| Crystal | Case | Functional | Remark | Weakening of adsorption relative to the clean surface (positive if weaker) [eV] |
|---|---|---|---|---|
| MoCp2Cl2 adsorbed on Mo(110) precovered with 11.4 Si per nm² | 1.75 nm² cell | rev-vdW-DF2 | this method missed its lab check on clean surfaces; the surface itself rearranges; an adsorbed state may be short-lived; it may split as it lands; the clean surface was searched harder than the layer; it binds differently on the clean surface | 2.11 |
| Ru(PhEt) adsorbed on Ru(10-15) precovered with 13.3 O per nm² | 1.35 nm² cell, PhEt: ethylbenzene | optB88-vdW//rev-vdW-DF2 | the same calculation in rev-vdW-DF2 missed its lab check on clean surfaces; an adsorbate's ring lies on the surface, and has nearly left its metal; the search may have missed a lower arrangement of the layer; it binds differently on the clean surface | 1.27 |
| SiH3N(CH3)2(ads) on (Ni,Si)-terminated NiSi(111) with PF3(ads) already present at 2.6 nm⁻² | 1.16 nm² cell | rev-vdW-DF2 | this method missed its lab check on clean surfaces; the layer rearranges into a higher form than its reference, and a lower one may exist; an adsorbed state may be short-lived; it may split as it lands; it binds differently on the clean surface | 0.02 |
| atomic O adsorbed on Ir(111) precovered with 1.2 (Cp) per nm² | 1.61 nm² cell | r2SCAN+rVV10//rev-vdW-DF2 | the same calculation in rev-vdW-DF2 missed its lab check on clean surfaces; the clean surface's cell may differ in width | 0.03 |
| atomic H on Rh(111) pre-covered by 1,1,1,5,5,5-hexafluoropentane-2,4-dionate at 1.9 per nm² | 1.57 nm² cell, hfac: hexafluoroacetylacetonate | RPBE//rev-vdW-DF2 | the same calculation in rev-vdW-DF2 missed its lab check on clean surfaces; the clean surface's cell may differ in width | 0.10 |
| SiCl4 adsorbed on Co/Si-terminated CoSi(100) precovered with 3.4 CH2CHCH2 per nm² | 1.17 nm² cell | r2SCAN+rVV10//rev-vdW-DF2 | the same calculation in rev-vdW-DF2 missed its lab check on clean surfaces; the slab's lower magnetic state isn't used; it binds differently on the clean surface | 0.31 |